DFT results

Q: What does optPBE-vdW give for neutral antisite Pt on the Ag sublattice (Pt_Ag) in HfPt6Ag (P4/mmm, #123) (32-atom supercell, referenced to the pure elements) (remark: doubtful: it includes the strain energy of another functional's geometry)?
A: The ΔE_f is 0.0 eV.

Task: estimate the rVV10 result for an atomically thin sheet of CuSe2Cl (P21/c, #14) (5-layer slab).
Answer: cleavage energy E_cl 0.4 J/m²

Task: estimate the r²SCAN+D3(BJ)-ATM result for Sr2ZnO3 (C2/c, #15).
Answer: calculated bandgap energy 3.2 eV

Q: What does HSE give for a Sr2AuSb(110) slab (Fm-3m, #225) (5.5 Å thin film)?
A: The CBM depth below vacuum is 2.5 eV.

Task: estimate the WC result for a Cd-on-Cu substitution (Cd_Cu) in Rb2NaCuF6 (Fm-3m, #225) (site fraction 1/4) (remark: doubtful: it includes the strain energy of another functional's geometry).
Answer: substitution energy E_sub -0.2 eV

Q: What does r²SCAN give for neutral antisite In on the Pt sublattice (In_Pt) in Sc4PtIn3 (P4/mmm, #123) (32-atom supercell, referenced to the pure elements)?
A: The ΔE_f is 2.0 eV.

Task: estimate the HSE result for a Cs2LiCrBr6(10-10) slab (P-3m1, #164) (12.9 Å thin film).
Answer: net magnetization 0.3 μB/atom

Task: estimate the DD-PBE0 result for a neutral O-site vacancy (V_O) (site 2 of 3) in Li2MnTeO6 (C2, #5) (supercell size: 30 atoms).
Answer: calculated largest spacing between adjacent energy levels near the Fermi level 2.370 eV, calculated gap between the highest occupied and lowest unoccupied levels 2.370 eV, net spin magnetic moment per cell 9 Bohr magnetons and maximum site-projected spin moment 2.724 Bohr magnetons

Task: estimate the HSE result for a Pb-on-Mg substitution (Pb_Mg) (site 1 of 2) in clinopyroxene MgGeO3 (dopant: Pb, 12.5%).
Answer: lattice constant a 9.799 Å, unit-cell edge length b 9.240 Å, c 5.254 Å, mean dopant-site bond length (CN = 6) 2.426 Å and relative change in volume per atom 6.536 %

Task: estimate the HSE result for a Pt4Pd3Sb(100) slab (I4/mmm, #139) (9.9 Å thin film) (remark: doubtful: it includes the strain energy of another functional's geometry).
Answer: surface energy γ 1.6 J/m²

Q: What does r²SCAN+SOC give for a TaPt(101) slab (P4/mmm, #123) (18.4 Å thin film)?
A: The vacuum work function is 4.9 eV.

Q: What does r²SCAN give for a Ca-on-Sn substitution (Ca_Sn) in orthorhombic Cd2SnO4 (site fraction 1/4)?
A: The net spin magnetic moment per cell is 2 Bohr magnetons and the maximum site-projected spin moment is 0.243 Bohr magnetons.

Task: estimate the HSE result for a neutral Te-site vacancy (V_Te) (site 7 of 7) in ScGeSb3Te7 (P3m1, #156) (36-atom supercell, referenced to the pure elements) (remark: doubtful: it includes the strain energy of another functional's geometry).
Answer: ΔE_f 1.7 eV

Task: estimate the HISS result for MgCdSSe (Pmc21).
Answer: calculated bandgap energy 3.3 eV

Q: What does GGA-PBEsol give for a neutral Ti-on-V antisite in TiVO3 (R32) (40-atom cell, from the pure elements)?
A: The ΔE_f is -1.4 eV.

Q: What does GGA-PBEsol give for an ordered Mg0.4Zn0.6S(100) slab (I-4m2, #119) (7.7 Å thin film)?
A: The CBM depth below vacuum is 3.6 eV.

Q: What does DFT-LDA give for Bi4Te4SO (P2/m, #10) (remark: doubtful: it includes the strain energy of another functional's geometry)?
A: The E_f is -0.3 eV per atom.

Q: What does r²SCAN give for neutral antisite Sn on the Pb sublattice (Sn_Pb) in PbBi2SnO6 (R-3, #148) (40-atom supercell, referenced to the pure elements)?
A: The ΔE_f is 0.6 eV.

Q: What does PET-OMat-S (machine-learned potential) give for In6Al2N4AsP3 (Cm, #8)?
A: The bulk modulus B_0 is 63 GPa.

Q: What does r²SCAN give for Pd2In (C2/m, #12)?
A: The lattice constant a is 8.665 Å, the unit-cell edge length b is 4.131 Å, the c is 5.672 Å, the mass per unit volume is 11.00 g/cm3, the mean nearest-neighbor separation is 2.755 Å and the angle between the a and c axes of the conventional cell is 102.9 deg.

Task: estimate the HSE06+D3 result for ordered PtS0.5Se1.5 (Pm, #6).
Answer: calculated minimum vertical band gap 0.725 eV

Task: estimate the r²SCAN result for a TaVO5(100) slab (P4/n, #85) (13.6 Å thin film).
Answer: calculated minimum vertical band gap 2.213 eV

Task: estimate the HSE result for neutral antisite In on the Al sublattice (In_Al) in In2Ga3AlAs6 (Pmm2, #25) (supercell size: 48 atoms).
Answer: calculated largest spacing between adjacent energy levels near the Fermi level 0.957 eV and calculated gap between the highest occupied and lowest unoccupied levels 0.957 eV

Q: What does DFT-LDA give for a W-on-Sc substitution (W_Sc) in thortveitite-type Sc2Ge2O7 (C2/m, #12) (site fraction 1/8)?
A: The net spin magnetic moment per cell is 3.001 Bohr magnetons and the maximum site-projected spin moment is 2.049 Bohr magnetons.